DFT results

At the DD-PBE0 on HSE06 geometries level, the In_Ga–V_Ga center in α-gallium nitride (charge -1, spin 1, about Cs symmetry, nucleus: Ga with 4 N at 1.92 to 1.95 Å, 1.93 Å from the atom with the most spin, mean of 2 alike) (remark: the sign means little, as η is near 1) shows a nuclear quadrupole coupling constant (NQCC) of gallium-69 of -9.56 MHz.
At the DD-PBE0 on HSE06 geometries level, Ca on Ga's site next to a vacancy of Ga in beta-Ga2O3 (C2/m) (charge -1, spin 1/2, on the Ga site with 4 O at a mean 1.84 Å and the Ga site with 6 O at a mean 2.00 Å, about C1 symmetry, nucleus: Ga with 4 O at 1.83 to 1.85 Å, 3.96 Å from the atom with the most spin) shows a nuclear quadrupole coupling constant (NQCC) of gallium-69 of 16.8 MHz and a local spin population from Voronoi analysis of 0.001 electrons.